Simulation summary

compound  system  theory  remark  result
substitutional B atom in the top layer of Mo(111)  -  rev-vdW-DF2  this method missed its lab check on pure metals  substitution energy E_sub with BH₃ gas minus 3/2 H₂ as the B reservoir and solid Mo as the Mo reservoir -1.25 eV; seg. energy (ref. like site at depth 5.2 Å, negative favors this site) -2.35 eV
single B-for-Ru substitution 1.3 Å under the terminating Al plane of RuAl(100)  B displaced from the lattice site after relaxation  r2SCAN+rVV10 on rescaled rev-vdW-DF2 geometries  the same calculation in rev-vdW-DF2 missed its lab check on pure metals  substitution energy E_sub with BH₃ gas minus 3/2 H₂ as the B reservoir and solid Ru as the Ru reservoir 1.77 eV; seg. energy (ref. like site at depth 4.3 Å, negative favors this site) 0.40 eV
substitutional Ge atom in the top layer of Cu(110)  -  RPBE on rescaled rev-vdW-DF2 geometries  the same calculation in rev-vdW-DF2 missed its lab check on pure metals  substitution energy E_sub (Ge on the Cu site, elemental solid reference states) -0.60 eV; seg. energy (ref. like site at depth 3.7 Å, negative favors this site) -0.66 eV
substitutional F at the Co site 4.1 Å below the Al/Co-terminated CoAl(110) surface  F displaced from the lattice site after relaxation  RPBE on rescaled rev-vdW-DF2 geometries  the same calculation in rev-vdW-DF2 missed its lab check on pure metals  ΔE_sub for μ(F) = E(HF gas) − ½ E(H₂ gas) and μ(Co) = E(FM solid Co) 2.78 eV